HoTl in Cmcm was studied in DFT (PBE) (remark: 4f levels left out), where its theoretical bandgap equals 0.00 eV.